First-principles data

Q: What does PBE give for an iron-for-manganese substitution (Fe(Mn)) in 2-MnP4 (P-1, triclinic) (25% Fe)?
A: The lattice parameter a is 5.113 Å, the cell parameter along the b axis is 5.858 Å, the c-axis length is 5.874 Å, the mean distance between the dopant and its 6 nearest neighbours is 2.265 Å and the ΔV_atom/V_atom is 0.687 %.

Q: What does PBE give for a neutral iodine vacancy (V(I)) in B1 CsI (32-atom cell, Cs-rich) (remark: doubtful: it includes the strain energy of another functional's geometry)?
A: The E_form is 0.36 eV.

Task: estimate the WC result for a tungsten-for-titanium substitution (W(Ti)) in CrTiN2 (R-3m, rhombohedral) (1 in 7).
Answer: electronic DOS in a window of about ±0.4 eV centered on the Fermi energy 0.423 states/eV per atom, spin polarization ratio near the Fermi energy -9.98 %, M_tot per cell 13.94 μ_B and largest local spin magnetic moment μ_spin 2.312 μ_B

Task: estimate the GFN1-xTB (tight binding) result for wurtzite SiGe (P63mc, hexagonal).
Answer: cell volume per atom 23.2 Å3/atom